First-principles data

amorphous InGaZnO4 with 6.9 OH groups/nm², F atom (bonded to Mo; accepting an H bond from O; one of 4 alike) of intact adsorbed MoF6, θ = 0.86 nm⁻² by r2SCAN+rVV10 (remark: one small patch, and a learned potential made the glass; the surface is metastable, as it has a lower form; at best metastable, as a reacted form is lower; a bond of the surface opens) => bond distance R(F–Mo) 1.92 Å, H···acceptor distance of the hydrogen bond accepted from O 2.08 Å, vertical offset Δz from the highest non-H atom of the pre-adsorption surface 0.8 Å
bare Pnma-NiSi(010) (shortest cell edge along b), F atom (bonded to Mo; 4.3 Å above the adsorbate-free surface's top heavy atom; one of 2 alike) of intact adsorbed MoF6, θ = 0.89 nm⁻² by r2SCAN+rVV10 (remark: the thin slab distorts; the surface is metastable, as it has a lower form; partly dissociated, with a bond stretched by over 18%; at best metastable, as a reacted form is lower) => bond distance R(F–Mo) 1.86 Å